{"formula": "AlN(10-10), with one NH2 on each top Al and one H on each top N", "case": "reaction N-AlMe2* + NH2 → N-AlMe(NH2)* + Me (ligand's substitution by a radical; following N-H* + AlMe3 → N-AlMe2* + CH4; the grafted Al is bonded to one N and one NH2 of the surface), 0.93 nm² cell", "xc": "r²SCAN+rVV10", "QTAIM (Bader) charge of the reacting Al atom at the transition state [e]": 2.45, "QTAIM (Bader) charge of the reacting C atom at the transition state [e]": -0.20, "QTAIM (Bader) charge of the reacting N atom at the transition state [e]": -1.33}